DFT results

the gas-phase reaction Al(CH3CH(CH2)CH3)Cl2 → Al(CH3)Cl2 + CH3CHCH2 by CCSD(T)//PBE0-D3(BJ) (remark: the same calculation in ωB97M-V missed its lab check on main-group barriers) → activation enthalpy at 298 K (one step) 153.3 kJ/mol
gas-phase reaction RuCpEt(CO)2 + NH3 → RuCp(NH2)(CO)2 + C2H6 by ωB97M(2)//PBE0-D3(BJ) (remark: not checked against measurements; the barrier from the reactants' complex may be much higher) → activation enthalpy at 298 K (one step, from separated reactants) 254.9 kJ/mol
the gas-phase reaction InCl2(NEtMe) → InCl2(NHMe) + C2H4 by r2SCAN-D4//ωB97M-V (remark: not checked against measurements) → activation enthalpy at 298 K (one step) 242.2 kJ/mol
gas-phase reaction GaMe2(iPr) → GaHMe2 + propene by ωB97M(2)//PBE0-D3(BJ) (remark: the same calculation in ωB97M-V missed its lab check) → activation enthalpy at 298 K (one step) 147.6 kJ/mol
gas-phase reaction WCp2H2 + NH3 → WCpH2(NH2) + CpH by ωB97M-V//PBE0-D3(BJ) in PySCF (remark: not checked against measurements; the barrier from the reactants' complex may be much higher) → activation enthalpy at 298 K (one step, from separated reactants) 197.2 kJ/mol
RhCl(CO)2 + N2O → RhOCl(CO)2 + N2 (O transfer, gas phase) by CCSD(T)//ωB97X-D3(BJ) (remark: the same calculation in ωB97M-V missed its lab check on activation energies; its basis overbinds saddles with such heavy atoms, so the barrier is probably too low) → activation enthalpy at 298 K (from separated reactants, singlet path) 88.6 kJ/mol
gas-phase reaction Pb(OiPr)4 → PbH(OiPr)3 + Me2CO by r2SCAN-D4//PBE0-D3(BJ) (remark: not checked against measurements) → activation enthalpy at 298 K (one step) 155.2 kJ/mol
the gas-phase reaction Mo(OMe)6 → MoH(OMe)5 + HCHO by CCSD(T)//PBE0-D3(BJ) (remark: not checked against measurements) → activation enthalpy at 298 K (one step) 204.2 kJ/mol
gas-phase reaction InCl2(NHMe) → InHCl2 + HN=CH2 by ωB97M(2)//PBE0-D3(BJ) (remark: not checked against measurements) → activation enthalpy at 298 K (one step) 166.6 kJ/mol
gas-phase reaction between IrH(CO)4 and CH3 yielding Ir(CO)4 and CH4 by abstraction by PW6B95-D3(BJ)//ωB97X-D3(BJ) (remark: the same calculation in ωB97M-V missed its lab check on activation energies; strong spin-orbit coupling is left out) → activation enthalpy at 298 K (from separated reactants, doublet path) -0.4 kJ/mol
gas-phase reaction HfCl4 + SiH3NHSiH3 → Hf(N(SiH3)2)Cl3 + HCl, second reactant: a molecular model of an imide bridge; surface modeled: silicon nitride by PW6B95-D3(BJ)//ωB97X-D3(BJ) (remark: not checked against measurements; another of the model's groups binds in the highest saddle, which may lie too low) → activation enthalpy at 298 K (from separated reactants, singlet path) 57.7 kJ/mol
gas-phase reaction SiH2Me2 → SiMe2 + H2 by ωB97M-V//PBE0-D3(BJ) (remark: this method missed its lab check) → activation enthalpy at 298 K (one step) 273.6 kJ/mol, Gibbs energy of activation at 298 K and 1 bar (one step) 272 kJ/mol, Gibbs energy of activation at 500 K and 1 bar (one step) 271 kJ/mol, Gibbs energy of activation at 700 K and 1 bar (one step) 270 kJ/mol
gas-phase reaction Bi(OMe)3 → BiH(OMe)2 + HCHO by r2SCAN-D4//PBE0-D3(BJ) (remark: not checked against measurements) → activation enthalpy at 298 K (one step) 154.2 kJ/mol
gas-phase silylation Ru(EtCp)(dmpd) + SiH4 → Ru(EtCp)(SiH3) + Hdmpd, Hdmpd: 2,4-dimethyl-1,3-pentadiene, dmpd: 2,4-dimethylpentadienyl by ωB97M-V//ωB97X-D3(BJ) (remark: not checked against measurements; the saddle lies below the separated products) → activation enthalpy at 298 K (from separated reactants, singlet path) 28.7 kJ/mol
gas-phase reaction SnH3(OiPr) → SnH4 + Me2CO by r2SCAN-D4//PBE0-D3(BJ) (remark: not checked against measurements) → activation enthalpy at 298 K (one step) 187.9 kJ/mol
gas-phase reaction V(OtBu)4 + H2O → V(OH)(OtBu)3 + tBuOH by PBE0-D3(BJ) (remark: not checked against measurements; the barrier from the reactants' complex may be much higher) → activation enthalpy at 298 K (one step, from separated reactants) 40.6 kJ/mol, activation entropy at 298 K and 1 bar (one step, from separated reactants) -170 J/(mol K)
gas-phase reaction TaMe5 + HF → TaMe4F + CH4 by ωB97M(2)//PBE0-D3(BJ) (remark: not checked against measurements; the reactants first form a complex; the barrier from the reactants' complex may be much higher) → activation enthalpy at 298 K (one step, from separated reactants) -10.1 kJ/mol
gas-phase reaction SiI3OCH(CH3)2 → CH3CHCH2 + SiI3OH by r2SCAN-D4//PBE0-D3(BJ) (remark: the same calculation in ωB97M-V missed its lab check on main-group barriers) → activation enthalpy at 298 K (one step) 195.4 kJ/mol
gas-phase reaction SnCl3(NMe2) → SnHCl3 + MeN=CH2 by r2SCAN-D4//PBE0-D3(BJ) (remark: not checked against measurements) → activation enthalpy at 298 K (one step) 226.2 kJ/mol
gas-phase reaction SiH3(NSi2H6) → SiH2 + disilazane, NSi2H6: disilylamido by ωB97M-V//PBE0-D3(BJ) (remark: not checked against measurements) → activation enthalpy at 298 K (one step) 296.6 kJ/mol, Gibbs energy of activation at 298 K and 1 bar (one step) 296 kJ/mol, Gibbs energy of activation at 500 K and 1 bar (one step) 294 kJ/mol, Gibbs energy of activation at 700 K and 1 bar (one step) 293 kJ/mol
gas-phase oxidative addition Ru(cymene) + NH3 → RuH(cymene)(NH2), cymene: p-cymene by r2SCAN-D4//ωB97X-D3(BJ) (ωB97X-V for some structures) (remark: the same calculation in ωB97M-V missed its lab check on activation energies) → activation enthalpy at 298 K (from separated reactants, triplet path) -30.7 kJ/mol
silyl-transfer reaction ZnCl2 + SiHCl3 → Zn(SiCl3)Cl + HCl in the gas phase by CCSD(T)//ωB97X-D3(BJ) (remark: not checked against measurements; its basis overbinds saddles with such heavy atoms, so the barrier is probably too low) → activation enthalpy at 298 K (from separated reactants, singlet path) 189.4 kJ/mol
gas-phase reaction SiMe(OMe)3 + H2O → SiMe(OH)(OMe)2 + MeOH by CCSD(T)//PBE0-D3(BJ) (remark: not checked against measurements; the barrier from the reactants' complex may be much higher) → activation enthalpy at 298 K (one step, from separated reactants) 98.7 kJ/mol
gas-phase reaction CH3NC(CH3)NCO → CH3NCCH2 + NHCO by ωB97M(2)//ωB97M-V (remark: the same calculation in ωB97M-V missed its lab check on main-group barriers) → activation enthalpy at 298 K (one step) 177.9 kJ/mol